{"compound": "Al₆AsP₂Sb₃", "space_group": "P31m", "method": "DFT (LDA)", "remark": "doubtful: it includes the strain energy of another functional's geometry", "mixing energy relative to Al₂AsSb and Al₂PSb in the P3m1 structure [meV/atom]": -1.126}
{"compound": "Al₆As₂PSb₃", "space_group": "P31m", "method": "DFT (LDA)", "remark": "doubtful: it includes the strain energy of another functional's geometry", "mixing energy relative to Al₂AsSb and Al₂PSb in the P3m1 structure [meV/atom]": -1.149}